Calculated properties

compound	symmetry	system	method	remark	result
non-crystalline La2Si2O7	-	reaction La-O + H2S → La-SH + H-O of one molecule with one La-O bond, one scissile bond of 2.41 Å picked for a low-energy TS, attacked La centre bearing 7 O, departing O bearing 1 Si and 2 La at 97° and 121° to the scissile bond	PBE0-D3(BJ) on r2SCAN+rVV10 geometries	barely checked against measurements; a learned potential made the glass; other bonds change too; probably about 0.2 eV too low, to judge by coupled cluster on molecules; the search is unsure in glasses with a metal; includes the molecule's move from another atom, where it may react more easily; the attacked bond doesn't fully break	activation barrier (from the molecule's lowest state beside the bond) 0.14 eV
CH3C(CH)OH on Al-terminated NiAl(100)	-	-	rev-vdW-DF2	some starts fell apart, so it may be short-lived	shortest bond from adsorbate C to surface Al 1.99 Å; shortest bond from adsorbate O to surface Al 1.95 Å; C-H bond length within the adsorbate 1.10 Å; longest C-C bond length within the adsorbate 1.49 Å; C-O bond length within the adsorbate 1.45 Å; O-H bond length within the adsorbate 0.98 Å
calcium disilicide	R-3m	nitrogen–vacancy defect pair (N_i–V_Ca), in a hole beside the vacant site	RPBE + defect scattering theory	not checked against measurements; less reliable, as a host atom has left its site; probably only metastable against splitting into two defects	residual resistivity in the dilute limit (averaged over directions) 61.7 μΩ cm per at.%
gaseous Mo(CO)5(NMe3)	-	name: pentacarbonyl(trimethylamine)molybdenum	G0W0@ωB97X-D3(BJ)//ωB97X-D3(BJ)	not checked against measurements	binding energy of occupied level 13 (counted from the highest, with levels of like energy grouped) 16.9 eV; binding energy of occupied level 14 (counted from the highest, with levels of like energy grouped) 17.3 eV; binding energy of occupied level 15 (counted from the highest, with levels of like energy grouped) 17.7 eV; binding energy of occupied level 16 (counted from the highest, with levels of like energy grouped) 18.4 eV; binding energy of occupied level 17 (counted from the highest, with levels of like energy grouped) 18.8 eV; binding energy of occupied level 18 (counted from the highest, with levels of like energy grouped) 20.8 eV
amorphous In-Ga-O with In:Ga = 2:1	-	O atom (bonded to 3 In; 2.82 Å from the defect) at an O vacancy holding one H (charge -1; as H on metal; the missing O was bonded to 2 In and 1 Ga; nearest metals In at 1.9 Å, In at 2.0 Å, Ga at 2.8 Å, In at 3.4 Å and In at 3.4 Å)	r2SCAN meta-GGA	not checked against measurements; a learned potential made the glass; it may ionize in a larger cell; metals trap two of the electrons, and in HSE06 such forms are almost never as stable as charge +1; includes a lasting rearrangement of the glass; without the cell's charged background, about 0.2 eV higher per unit of positive charge; with the core hole its sign may differ	initial-state O 1s binding-energy shift (relative to its element's mean in the defect-free film) -0.24 eV; initial-state O 1s binding-energy shift (relative to the same atom without the defect) 0.00 eV
amorphous Ga-Zn-O with Ga:Zn = 5:1	-	Ga atom (bonded to 5 O; 2.90 Å from the defect) at an O vacancy holding two H (charge +2; as one H on metal and a hydroxyl; the missing O was bonded to 3 Ga; nearest metals Ga at 1.8 Å, Ga at 2.0 Å, Ga at 2.2 Å, Ga at 3.1 Å and Zn at 3.6 Å)	r2SCAN meta-GGA	such values missed their lab check; a learned potential made the glass	quadrupole coupling C_Q of ⁷¹Ga 20.6 MHz; field-gradient asymmetry η 0.06
rhenium	P63/mmc	substitutional rhodium (Rh_Re)	optB86b-vdW on r2SCAN geometries	not checked against measurements	solution energy (against bulk Rh) -0.49 eV
gaseous PCl2(NEtMe)	-	name: dichloro(ethylmethylamino)phosphine	binary-encounter-Bethe (BEB) theory on G0W0 levels//ωB97X-D3(BJ)	not checked against measurements	total electron-impact ionization cross section at 10 eV 0.0728 Å²; total electron-impact ionization cross section at 12 eV 0.775 Å²; total electron-impact ionization cross section at 15 eV 3.07 Å²; total electron-impact ionization cross section at 20 eV 7.99 Å²; total electron-impact ionization cross section at 30 eV 14.9 Å²; total electron-impact ionization cross section at 50 eV 20.4 Å²
amorphous oxide with a metal composition of In:Ga:Zn = 2:1:2	-	O atom (of a hydroxyl; neighbours Zn at 2.03 Å (which has 4 O), In at 2.08 Å (5 O); H at 0.973 Å; 0.97 Å from the defect) at an O vacancy holding two H (charge +2; as one H on metal and a hydroxyl; the missing O was bonded to 2 In and 1 Zn; nearest metals In at 1.8 Å, Zn at 2.5 Å, Zn at 2.7 Å, In at 2.8 Å and Zn at 3.2 Å)	r2SCAN meta-GGA	such values missed their lab check; a learned potential made the glass; the structure isn't a minimum in HSE06; includes a lasting rearrangement of the glass; the sign means little, as η is near 1	quadrupole coupling C_Q of ¹⁷O 6.44 MHz; field-gradient asymmetry η 0.87
surface step Ir(CO)* → Ir* + CO* on the Si-terminated (011) facet of IrSi (axis convention b < a < c) at 15.3 Si/nm² precoverage	-	cell cross-section 1.57 nm^2	optB88-vdW//rev-vdW-DF2	the same calculation in rev-vdW-DF2 missed its lab check on clean surfaces' barriers; the barrier may be far too high, as the path may not begin at the reactant's lowest pose; the surface itself rearranges; the layer is metastable; only an estimate, as no saddle converged	energy of the transition state less that on the clean surface, both relative to the gas -2.06 eV
fluorite calcium difluoride	-	gallium interstitial (Ga_i), at the energy minimum of the migration path	DFT (PBEsol)	a rival form or path lies close; not checked against measurements	relaxation volume (charge +1, Fermi level at the valence band top) 20.3 Å³; relaxation volume (charge +1, Fermi level at the conduction band bottom) 31.1 Å³
BN	F-43m	vacancy of N, net spin 0 μB at charge +3 and 1 μB at charge +2	HSE06 hybrid DFT	such barriers missed their lab check, and real ones can be far lower	classical capture barrier from the configuration-coordinate curves (hole capture at charge +2) 0.05 eV; Marcus capture barrier (hole capture at charge +2) 0.05 eV
3C-carborundum	F-43m	chromium-for-silicon substitution (Cr_Si), 3C polytype, charge +1, spin 1/2, about D2d symmetry, nucleus: C with 4 Si at 1.88 to 1.89 Å, 3.62 Å from the atom with the most spin, mean of 8 alike	HSE06 hybrid DFT	-	isotropic ¹³C hyperfine coupling a 0.60 MHz; axial ¹³C hyperfine coupling b (A∥ = a + 2b) 0.50 MHz; net spin on the atom (in its Voronoi cell) 0.000 electrons
ordered In0.5Al0.5P	P-4m2	ruthenium-for-indium substitution (Ru_In)	DD-RSH-CAM	-	distance from the Ru atom to its nearest neighbour, P (charge +1) 2.28 Å; displacement of the Ru atom from the lattice site (charge +1) 0.02 Å; distance from the Ru atom to its nearest neighbour, P (charge 0) 2.31 Å; displacement of the Ru atom from the lattice site (charge 0) 0.02 Å; distance from the Ru atom to its nearest neighbour, P (charge -1) 2.31 Å; displacement of the Ru atom from the lattice site (charge -1) 0.01 Å
initially bare bixbyite In2O3(111), after adsorbing 5.1 HBr per nm²	-	removal of one surface atom as InBr3(g), 1.78 nm² cell	RPBE//r2SCAN+rVV10	not checked against measurements; a rebuilt layer, which a real surface needn't reach; an upper bound	removal energy (at the easiest site found, with any ligands taken from the surface) 0.77 eV
gaseous Zn(NEt2)2	-	name: bis(diethylamido)zinc	binary-encounter-Bethe (BEB) theory on G0W0 levels//ωB97X-D3(BJ)	not checked against measurements	total electron-impact ionization cross section at 50 eV 29.6 Å²; total electron-impact ionization cross section at 70 eV 31.5 Å²; total electron-impact ionization cross section at 100 eV 30.9 Å²; total electron-impact ionization cross section at 200 eV 25.1 Å²; total electron-impact ionization cross section at 500 eV 15.2 Å²; total electron-impact ionization cross section at 1000 eV 9.36 Å²